DFT results

DFT-LDA predicts that CoPdAgIn (Pmmm) (+1.5% shear strain between [001] and [010]) (remark: doubtful: it relaxed to a cell whose proportions differ from the given one's by over 8%) has a magnetization M of 0.2 Bohr magnetons per atom.

AM05 gives monoclinic Mn3PdPt2Ni6 (C2/m) a magnetization M of 1.2 Bohr magnetons per atom.